Simulation summary

Experiment gives unstrained SiO2 (quartz, P3121) a band gap of 9.0 eV (approximate). According to PBEsol, beta-quartz silicon dioxide (-1.6% uniaxial strain along [0001]) has a computed E_gap of 5.63 eV.
According to AM05, RbLiPtF6 in P-31c has a computed E_gap of 2.72 eV.